DFT results

InGaZnO$_4$ (amorphous, low density, 4.75 g/cm³), Zn atom (bonded to 4 O; 3.88 Å from the defect) at interstitial H (charge +1; as a hydroxyl; nearest metals In at 2.6 Å, In at 2.6 Å, In at 3.0 Å, Ga at 3.0 Å and Zn at 3.3 Å) / r2SCAN meta-GGA (remark: not checked against measurements; a learned potential made the glass; without the cell's charged background, about 0.2 eV higher per unit of positive charge; with the core hole its sign may differ) / initial-state Zn 1s binding-energy shift (relative to its element's mean in the defect-free film): -0.05 eV / initial-state Zn 1s binding-energy shift (relative to the same atom without the defect): 0.31 eV